DFT results

When RbSmS2 (R-3m) is calculated with r2SCAN meta-GGA, the phonon thermal conductivity κ_ph in the direction where it is highest, from the Boltzmann equation with r2SCAN at 300 K is 4.26 W/(m·K).

We ran r2SCAN+rVV10 on In₄SnTe₇ (Pmn2₁) and found that its phonon thermal conductivity κ_ph in the direction where it is highest, from the Boltzmann equation with r2SCAN at 300 K is 0.73 W/(m·K).

We ran r2SCAN meta-GGA on ZnRh₂O₄ spinel and found that its phonon thermal conductivity κ_ph in the direction where it is highest, from the Boltzmann equation with r2SCAN at 300 K is 52.40 W/(m·K) and its relative increase in r²SCAN κ_lat at T = 300 K on removing phonon-isotope scattering is 4.17 %.

We ran r2SCAN meta-GGA on YGaTeO6 (P-31c) and found that its phonon thermal conductivity κ_ph in the direction where it is highest, from the Boltzmann equation with r2SCAN at 300 K is 11.62 W/(m·K) and its relative increase in r²SCAN κ_lat at T = 300 K on removing phonon-isotope scattering is 0.79 %.

When wurtzstannite Cu₂CdGeS₄ is calculated with r2SCAN meta-GGA, the phonon thermal conductivity κ_ph in the direction where it is highest, from the Boltzmann equation with r2SCAN at 300 K is 4.89 W/(m·K), the isotopically pure average lattice thermal conductivity at 300 K (r2SCAN, BTE) is 4.52 W/(m·K), the four-phonon contribution to the total scattering rate of heat-carrying phonons at 300 K (BTE, r2SCAN) is 16.0 %, the MFP below which phonons contribute 50% of κ_lat at 300 K (r²SCAN, BTE) is 143.0 nm, the a-axis lattice thermal conductivity at 300 K (r2SCAN, phonon BTE) is 4.89 W/(m·K) and the BTE-calculated b-direction phonon thermal conductivity κ_ph at 300 K in r2SCAN is 3.78 W/(m·K).

We ran r2SCAN meta-GGA on BaGa₂Se₄ (P1) (temperature: 300) and found that its phonon thermal conductivity κ_ph in the direction where it is highest, from the Boltzmann equation with r2SCAN at 300 K is 1.62 W/(m·K), its isotopically pure average lattice thermal conductivity at 300 K (r2SCAN, BTE) is 1.27 W/(m·K), its four-phonon contribution to the total scattering rate of heat-carrying phonons at 300 K (BTE, r2SCAN) is 9.0 %, its MFP below which phonons contribute 50% of κ_lat at 300 K (r²SCAN, BTE) is 29.9 nm, its a-axis lattice thermal conductivity at 300 K (r2SCAN, phonon BTE) is 1.45 W/(m·K) and its BTE-calculated b-direction phonon thermal conductivity κ_ph at 300 K in r2SCAN is 1.60 W/(m·K).

We ran r2SCAN meta-GGA on CaCu₂O₄ (I4₁/a) and found that its phonon thermal conductivity κ_ph in the direction where it is highest, from the Boltzmann equation with r2SCAN at 300 K is 20.00 W/(m·K).

We ran r2SCAN meta-GGA on BaAu₂SiSe₄ (I222) and found that its phonon thermal conductivity κ_ph in the direction where it is highest, from the Boltzmann equation with r2SCAN at 300 K is 1.35 W/(m·K).

We ran r2SCAN meta-GGA on CuAlGeTe₄ (I-4) and found that its phonon thermal conductivity κ_ph in the direction where it is highest, from the Boltzmann equation with r2SCAN at 300 K is 5.31 W/(m·K).

We ran r2SCAN meta-GGA on wurtzite-stannite Cu₂HgGeS₄ (Pmn2₁) (temperature: 300) and found that its phonon thermal conductivity κ_ph in the direction where it is highest, from the Boltzmann equation with r2SCAN at 300 K is 1.95 W/(m·K), its isotopically pure average lattice thermal conductivity at 300 K (r2SCAN, BTE) is 1.67 W/(m·K), its four-phonon contribution to the total scattering rate of heat-carrying phonons at 300 K (BTE, r2SCAN) is 21.0 %, its MFP below which phonons contribute 50% of κ_lat at 300 K (r²SCAN, BTE) is 99.5 nm, its a-axis lattice thermal conductivity at 300 K (r2SCAN, phonon BTE) is 1.95 W/(m·K) and its BTE-calculated b-direction phonon thermal conductivity κ_ph at 300 K in r2SCAN is 1.54 W/(m·K).

We ran r2SCAN meta-GGA on KNb₃O₈ (P2₁/c) and found that its phonon thermal conductivity κ_ph in the direction where it is highest, from the Boltzmann equation with r2SCAN at 300 K is 3.17 W/(m·K).

When AgCuZnSnTe₄ (I-4) (temperature: 300) is calculated with r2SCAN meta-GGA, the phonon thermal conductivity κ_ph in the direction where it is highest, from the Boltzmann equation with r2SCAN at 300 K is 3.60 W/(m·K), the isotopically pure average lattice thermal conductivity at 300 K (r2SCAN, BTE) is 3.55 W/(m·K), the four-phonon contribution to the total scattering rate of heat-carrying phonons at 300 K (BTE, r2SCAN) is 19.1 %, the MFP below which phonons contribute 50% of κ_lat at 300 K (r²SCAN, BTE) is 133.6 nm, the a-axis lattice thermal conductivity at 300 K (r2SCAN, phonon BTE) is 3.60 W/(m·K) and the BTE-calculated b-direction phonon thermal conductivity κ_ph at 300 K in r2SCAN is 3.60 W/(m·K).